Calculated properties

formula & symmetry & system & functional & remark & result \\
\hline
Ru on Hf's site in amorphous Hf41Si11N48 & - & mean over sites & PBEsol on r2SCAN geometries & not checked against measurements; a learned potential made the glass; some hops differ from the host atom's; some hops don't start from their lowest state; sites were chosen for an easy hop of the host's atom & binding energy to a neighboring Hf vacancy (positive = attractive) -0.52 eV \\
gas-phase dissociative electron attachment e⁻ + SiH(NHMe) → SiH⁻ + NHMe & - & - & CCSD(T)//ωB97X-D3(BJ) & not checked against measurements & thermochemical onset at 0 K 3.08 eV \\
InGaZnO4 quenched into the amorphous state at 3 K ps⁻¹ & - & O atom (neighbours Zn at 1.87 Å (which has 4 O), Ga at 1.90 Å (5 O), In at 2.12 Å (6 O)), defect-free, quenched sample 3 & LAK ΔSCF on r2SCAN geometries & not checked against measurements; a learned potential made the glass & ΔEB(O 1s) with respect to the pristine-film O average -0.63 eV \\
Cu2O in its bulk form & Pn-3m & etch reaction 1/2 Cu2O(s) + CH3OH(g) → Cu(OCH3)(g) + 0.5 H2O(g) & HSE06-D3(BJ)//r2SCAN+rVV10 & only r2SCAN+rVV10 has a lab check's verdict & energy of the overall reaction per atom removed 3.05 eV \\